Calculated properties

With PBEsol, we obtain for beta-Ga$_2$O$_3$ in C2/m (under biaxial strain of +3% in the (100) plane, other dimensions fixed) an average nearest-neighbour interatomic distance of 1.896 Å, a shortest Ga–X distance (X in the first shell) of 1.868 Å and a longest Ga–neighbour distance in the first coordination sphere of 2.156 Å.

With PBEsol, we obtain for CuHg3S4 in Pmm2 (+2% biaxial strain in the (010) plane, other dimensions held) an average nearest-neighbour interatomic distance of 2.424 Å, a shortest S–X distance (X in the first shell) of 2.283 Å and a longest S–neighbour distance in the first coordination sphere of 2.578 Å.

Calculations on InFeO3 in P63/mmc (-3% biaxial strain in the (0001) plane, other dimensions held) with PBEsol yield an average nearest-neighbour interatomic distance of 1.923 Å, a shortest O–X distance (X in the first shell) of 1.852 Å and a longest O–neighbour distance in the first coordination sphere of 1.886 Å.

Calculations on CaZn$_2$ in P6/mmm (under biaxial strain of +2% in the (0001) plane, other dimensions fixed) with r2SCAN yield an average nearest-neighbour interatomic distance of 2.819 Å, a shortest Zn–X distance (X in the first shell) of 2.613 Å and a longest Zn–neighbour distance in the first coordination sphere of 2.613 Å.